ordered Ba₀.₇₅Ca₀.₂₅O (Amm2) was studied in DFT (r2SCAN), where its largest electronic linear electro-optic coefficient r^el equals 0.74 pm/V.